{"compound": "Ni₄NbTi₃", "space_group": "I4mm, No. 107", "method": "HSE", "formation energy per atom [eV atom⁻¹]": -0.3}